Calculated properties

Calculations on MoSiAs (P4/nmm) with DFT (r2SCAN) yield a formation energy per atom of -0.25 eV per atom.
Calculations on Ba11Ta4V4O31 (R-3m) with DFT (r2SCAN) yield a formation energy per atom of -3.23 eV per atom.
With DFT (r2SCAN), we obtain for Li3FeVO5 (Cm) a formation energy per atom of -2.25 eV per atom.
With DFT (r2SCAN), we obtain for Eu3Cu2Be2P4 (P-3m1) a formation energy per atom of -0.92 eV per atom.
With DFT (r2SCAN), we obtain for RbPdAuCl4 (P21/c) a formation energy per atom of -1.03 eV per atom.
With hybrid DFT (HSE06), we obtain for LiBa2AuBi2 (P-6m2) a formation energy per atom of -0.95 eV per atom.
With r2SCAN+rVV10, we obtain for CsTlF3 (Fm-3m) a formation energy per atom of -2.48 eV per atom.
With DFT (r2SCAN), we obtain for CaPtPb (P-62m) a formation energy per atom of -0.80 eV per atom.
With r2SCAN+rVV10, we obtain for HoInS3 (R32) a formation energy per atom of -1.54 eV per atom.
With DFT (r2SCAN), we obtain for YCo6 (I4/mmm) a formation energy per atom of 0.01 eV per atom.
Calculations on Cs2KYBr6 (C2/c) with r2SCAN+rVV10 yield a formation energy per atom of -2.10 eV per atom.
Calculations on Tl2HfF6 (Fm-3m) with r2SCAN+U yield a formation energy per atom of -3.13 eV per atom.
Calculations on Co4RhH (I4/m) with DFT (r2SCAN) yield a formation energy per atom of 0.06 eV per atom.
Calculations on CrZr3O9 (P-3) with r2SCAN+rVV10 yield a formation energy per atom of -3.12 eV per atom.
Calculations on KNi4Se2 (Cmmm) with r2SCAN+rVV10 yield a formation energy per atom of -0.41 eV per atom.
Calculations on PbFeBr4 (C2/m) with r2SCAN+U+rVV10 yield a formation energy per atom of -0.89 eV per atom.
Calculations on BaSr2UO6 (Pc) with DFT (r2SCAN) yield a formation energy per atom of -3.34 eV per atom.
With DFT (r2SCAN), we obtain for ScTiO3 (R32) a formation energy per atom of -3.45 eV per atom.
With r2SCAN+U, we obtain for Ag3FeO4 (C2/m) a formation energy per atom of -0.65 eV per atom.
Calculations on TiOs2Si2 (I4/mmm) with DFT-PBE yield a formation energy per atom of -0.34 eV per atom.
With DFT-PBE, we obtain for SrPbHf2O6 (Pmn21) a formation energy per atom of -2.92 eV per atom.
Calculations on Tl3FeCl5 (I4/mcm) with DFT (r2SCAN) yield a formation energy per atom of -1.16 eV per atom.
Calculations on NaBiNi2O6 (P312) with r2SCAN+U yield a formation energy per atom of -1.14 eV per atom.
With r2SCAN+U, we obtain for 9R-CsCoF3 a formation energy per atom of -2.65 eV per atom.
With DFT (r2SCAN), we obtain for Cs3BaF5 (P2/m) a formation energy per atom of -3.22 eV per atom.
Calculations on Hf2FeCoAs2 (P-4m2) with DFT-PBE yield a formation energy per atom of -0.62 eV per atom.
With DFT-PBE, we obtain for RbNa2CoO4 (I-42m) a formation energy per atom of -1.25 eV per atom.
Calculations on KLiWO4 (P63) with DFT (r2SCAN) yield a formation energy per atom of -2.39 eV per atom.
With r2SCAN+U, we obtain for LiV3O4 (Pm-3m) a formation energy per atom of -2.29 eV per atom.
Calculations on Li2Mn(O2)3 (R-3) with r2SCAN+U yield a formation energy per atom of -1.19 eV per atom.
With DFT-PBE, we obtain for Zr4Al3 (P6/mmm) a formation energy per atom of -0.46 eV per atom.
With DFT (r2SCAN), we obtain for Li3Fe2O5 (C2/m) a formation energy per atom of -1.87 eV per atom.